HgCrO4 (Cmcm) by r2SCAN meta-GGA -> bulk elastic modulus 49 GPa
orthorhombic Zn₂PdTi₂ (Cmmm, #65) by r2SCAN meta-GGA -> bulk elastic modulus 129 GPa
ScTiCo2 (P4/mmm) by r2SCAN meta-GGA -> bulk elastic modulus 130 GPa
orthorhombic magnesium orthovanadate (Cmce, #64) by r2SCAN meta-GGA -> bulk elastic modulus 121 GPa
trigonal chromium(III) sulfide (P-31c, #163) by r2SCAN meta-GGA -> bulk elastic modulus 74 GPa
monoclinic NiZr₃Ge₃ (C2/m, #12) by r2SCAN meta-GGA -> bulk elastic modulus 145 GPa
rhombohedral Ni₂MgSbO₆ (R3, #146) by r²SCAN+U -> bulk elastic modulus 176 GPa
triclinic Ti₈MgO₁₆ (P1, #1) by r²SCAN+U -> bulk elastic modulus 149 GPa
anti-Th3P4-type Pr₄As₃ by r²SCAN+rVV10 -> bulk elastic modulus 74 GPa
monoclinic Ni₂La₂O₅ (C2/c, #15) by r²SCAN+U -> bulk elastic modulus 135 GPa
monoclinic Al₂Cu₄Sr₃ (C2/m, #12) by r2SCAN meta-GGA -> bulk elastic modulus 43 GPa
orthorhombic Sn₇Pt₂Ba₃ (Cmmm, #65) by r2SCAN meta-GGA -> bulk elastic modulus 56 GPa
orthorhombic CuPtNi (Imm2, #44) by r2SCAN meta-GGA -> bulk elastic modulus 195 GPa
beta-Y2NCl3 (C2/m) by r2SCAN meta-GGA -> bulk elastic modulus 27 GPa
YAg2BiSe4 (P2/m) by r2SCAN meta-GGA -> bulk elastic modulus 61 GPa
monoclinic CoMg₅O₆ (C2/m, #12) by r²SCAN+U -> bulk elastic modulus 171 GPa